Calculated properties

At the r2SCAN level, substitutional Mn on the Al sublattice at the L12 Al₃Sc Σ11[1-10](113) STGB (most stable site, one solute atom per 1.11 nm²) shows a distance between the manganese solute and its closest aluminum neighbor of 2.81 Å, a distance between the manganese solute and its closest scandium neighbor of 2.93 Å, a Bader charge of the Mn solute of -0.32 e, a m_Hirshfeld of the Mn solute of 3.78 μB and a Voronoi polyhedral volume of the Mn solute atom of 18.0 Å3.